| Compound | Space group | Functional | Result |
|---|---|---|---|
| Sc8Ni2Ag | C2/m | DFT (r2SCAN) | free-carrier plasma frequency 1.75 eV; v_F,rms 1.80 ×10⁵ m/s; ρ·λ 32.0 ×10⁻¹⁶ Ω m²; plasma frequency along the direction where it is lowest 0.90 eV; plasma frequency along the direction where it is highest 2.54 eV; ρλ product along the best axis 16.7 ×10⁻¹⁶ Ω m² |
| FePtRhTa | Pmmm | DFT (r2SCAN) | magnetic moment 0.5 μ_B/atom |
| Ag₃BiS₃ | R3c | r2SCAN + spin-orbit coupling | valence-band spin splitting Δ_v 0.00 meV; k-linear spin-splitting coefficient of the valence band 0.08 eV Å; spin-splitting energy ΔE (CB) 390 meV |
| O₈Pt₃Sr₂ | C2/m | DFT (r2SCAN) | convex hull distance ΔE_hull 0.0 meV per atom; cohesive energy per atom 4.83 eV/atom; density 8.02 g/cm³; DFT+SOC formation energy -1.516 eV/atom |
| Nb₂Pd₃Pt₄ | C2/m | DFT (r2SCAN) | DOS(E_F) 0.54 per eV per atom |
| CuLa₂NSi | P2₁/m | DFT (r2SCAN) | average QTAIM charge of La 1.63 e; average QTAIM charge of Cu -0.29 e; average QTAIM charge of Si -1.27 e; average QTAIM charge of N -1.69 e |
| As₂K₂Si | Ibam | hybrid DFT (HSE06) | theoretical E_g 1.7 eV |
| DyPS₄ | I4₁/acd | DFT (r2SCAN) | m_e* 1.70 m_e |
| NbReSi | Ima2 | DFT (r2SCAN) | shortest Re–Si distance 2.42 angstrom; shortest Nb–Si distance 2.62 angstrom |
| Pt₃Rh₃Ti₂ | Pmmm | DFT (r2SCAN) | Im ε_inter at ħω = 3 eV 29; Im ε_inter at ħω = 5 eV 6.6 |
| GeNb₂Ru₅ | Pbam | DFT (r2SCAN) | Re(ε) at 633 nm 18; imaginary part of the dielectric constant at a wavelength of 633 nm 30 |
| K₂O₄TlY | P2/m | DFT (r2SCAN) | average volume per atom 16 A^3/atom |
| Nb₂Ni₁₂P₇ | P6̄ | DFT (r2SCAN) | compression modulus 219 GPa |
| C₁₀H₄O₉Sr₂ | C2/c | DFT (r2SCAN) | E_g (r2SCAN, no SOC) 3.28 eV |
| AcGaO₅Sr₂ | I4/mcm | r2SCAN shifted to the HSE06 gap | absorption threshold for vertical transitions at α = 1 μm⁻¹ 5.07 eV; theoretical absorption onset relative to the band gap 0.14 eV; absorption threshold for vertical transitions at α = 10 μm⁻¹ 6.37 eV; absorption coefficient at 589 nm from direct transitions 0.00 per μm; ideal solar cell efficiency for a 0.5 μm thick absorber with direct absorption only 0.0 % |
| Rb2Zn(N3)4 | Pca21 | r2SCAN + spin-orbit coupling | valence-band spin splitting Δ_v 0.00 meV; spin-splitting energy ΔE (CB) 0.00 meV |